First-principles data

compound; space group; case; theory; remark; highest phonon wavenumber at q = 0 (without LO–TO splitting) [cm-1]
La₂Cu₃Si; Pmm2; -; DFT-r2SCAN; without LO-TO splitting; 321
Zn₅Se₂Te₃; R3m; -; MACE-MPA-0+D3(BJ) (machine-learned potential); without LO-TO splitting; 221
BaRhO₆I; P312; +4.5% shear, axes [112̄0] and [0001]; DFT-r2SCAN; without LO-TO splitting; 672
Ba₂CoGa; R3m; -; SevenNet-l3i5 (machine-learned potential); without LO-TO splitting; 199